DFT results

Compound, Space group, System, Functional, Remark, Result
NaCl-type RbBr, -, -1% biaxial strain in the (001) plane, SevenNet-l3i5 (machine-learned potential), -, ΔE vs. the undeformed cell 0.813 meV atom⁻¹; direction-averaged in-plane stress σ_ip (positive for tension) -0.302 GPa
Ge3C, P-4m2, +2.4% biaxial strain in the (110) plane, PBEsol, doubtful, ΔE vs. the undeformed cell 10.35 meV atom⁻¹
Sr2HfSnO6, P4/m, -1% biaxial strain in the (001) plane, PBEsol, -, ΔE vs. the undeformed cell 2.709 meV atom⁻¹; direction-averaged in-plane stress σ_ip (positive for tension) -3.102 GPa
monoclinic ordered In0.5GaAl0.5O3, "Cm, No. 8", "+1.5% biaxial strain in the (100) plane, other dimensions held", PBE, -, ΔE vs. the undeformed cell 5.435 meV atom⁻¹; direction-averaged in-plane stress σ_ip (positive for tension) 5.219 GPa
PbSb2O6-type SrSb2O6, "P-31m, No. 162", "+3% biaxial strain in the (0001) plane, other dimensions held", PBE, -, ΔE vs. the undeformed cell 23.76 meV atom⁻¹; direction-averaged in-plane stress σ_ip (positive for tension) 8.201 GPa
orthorhombic ordered Ge0.5Si0.5O2, "Cmmm, No. 65", -2% biaxial strain in the (100) plane, RPBE, -, ΔE vs. the undeformed cell 14.99 meV atom⁻¹; direction-averaged in-plane stress σ_ip (positive for tension) -13.64 GPa
monoclinic ordered Sc0.6In0.4N, "C2/m, No. 12", "+1% uniaxial strain along [001], other dimensions held", PBE, -, ΔE vs. the undeformed cell 1.389 meV atom⁻¹; stress along the uniaxial loading direction (positive for tension) 3.531 GPa
tetragonal ScMgS2I, "I-4m2, No. 119", -1.5% biaxial strain in the (001) plane, PBEsol, -, ΔE vs. the undeformed cell 2.141 meV atom⁻¹; direction-averaged in-plane stress σ_ip (positive for tension) -0.857 GPa
Pt2AuAg, C2/m, +2.25% shear strain between [100] and [010], PET-OMat-S (machine-learned potential), -, ΔE vs. the undeformed cell 0.577 meV atom⁻¹; τ_shear 0.513 GPa
orthorhombic ordered SrHf0.5Ti0.5O3, "Amm2, No. 38", -2.4% biaxial strain in the (010) plane, SevenNet-0 (machine-learned potential), -, ΔE vs. the undeformed cell 14.07 meV atom⁻¹; direction-averaged in-plane stress σ_ip (positive for tension) -7.291 GPa
GeBiSbSe4, -, "two-dimensional (2D) nanosheet, +1.2% biaxial strain in its plane", PET-OMat-S (machine-learned potential), -, ΔE vs. the undeformed cell 1.481 meV atom⁻¹; mean normal membrane stress (tension positive) 0.945 N/m
CuIn4AuSn4, C2, +1.5% biaxial strain in the (001) plane, PET-OMat-S (machine-learned potential), -, ΔE vs. the undeformed cell 2.388 meV atom⁻¹; direction-averaged in-plane stress σ_ip (positive for tension) 0.984 GPa
Cs2HgCl4, P21, -0.8% biaxial strain in the (010) plane, PBEsol, -, ΔE vs. the undeformed cell 0.421 meV atom⁻¹; direction-averaged in-plane stress σ_ip (positive for tension) -0.151 GPa
orthorhombic Ni5PdFeMn, "Amm2, No. 38", +3% biaxial strain in the (001) plane, PET-OMat-S (machine-learned potential), -, ΔE vs. the undeformed cell 12.65 meV atom⁻¹; direction-averaged in-plane stress σ_ip (positive for tension) 5.333 GPa
orthorhombic W3NbSe8, "Imm2, No. 44", "-4.5% uniaxial strain along [001], other dimensions held", PBE+D3(BJ), -, ΔE vs. the undeformed cell 27.12 meV atom⁻¹; stress along the uniaxial loading direction (positive for tension) -9.918 GPa
WO3, P4/nmm, -1% biaxial strain in the (100) plane, PBE+SOC, doubtful: it includes the strain energy of another functional's geometry, ΔE vs. the undeformed cell 6.707 meV atom⁻¹
rhombohedral ordered Ge0.7Si0.3, "R3m, No. 160", +3% uniaxial strain along [0001], PBE, -, ΔE vs. the undeformed cell 8.768 meV atom⁻¹; stress along the uniaxial loading direction (positive for tension) 4.085 GPa
rhombohedral CdPbSeTe, "R3m, No. 160", -0.5% biaxial strain in the (0001) plane, RPBE, -, ΔE vs. the undeformed cell 0.286 meV atom⁻¹; direction-averaged in-plane stress σ_ip (positive for tension) -0.297 GPa
monoclinic AlInO3, "Cm, No. 8", -1.5% uniaxial strain along [001], PBE, -, ΔE vs. the undeformed cell 1.269 meV atom⁻¹; stress along the uniaxial loading direction (positive for tension) -2.266 GPa
tetragonal VTiO4, "I-4m2, No. 119", -2% biaxial strain in the (110) plane, MACE-MPA-0 (machine-learned potential), -, ΔE vs. the undeformed cell 6.033 meV atom⁻¹; direction-averaged in-plane stress σ_ip (positive for tension) -4.207 GPa
Hg6S2Se3Te, P3m1, +1% biaxial strain in the (0001) plane, r2SCAN, -, ΔE vs. the undeformed cell 1.477 meV atom⁻¹; direction-averaged in-plane stress σ_ip (positive for tension) 0.801 GPa
tetragonal ordered Sc0.5Ga0.5N, "P-4m2, No. 115", +3% uniaxial strain along [100], PET-OMat-S (machine-learned potential), -, ΔE vs. the undeformed cell 6.429 meV atom⁻¹; stress along the uniaxial loading direction (positive for tension) 5.116 GPa
rock-salt ZnO, -, +0.5% biaxial strain in the (001) plane, PBE, -, ΔE vs. the undeformed cell 0.363 meV atom⁻¹; direction-averaged in-plane stress σ_ip (positive for tension) 1.079 GPa
trigonal ordered Ge0.75Si0.25, "P3m1, No. 156", -0.5% uniaxial strain along [0001], PET-MAD-S 1.6 (machine-learned potential), -, ΔE vs. the undeformed cell 0.255 meV atom⁻¹; stress along the uniaxial loading direction (positive for tension) -0.751 GPa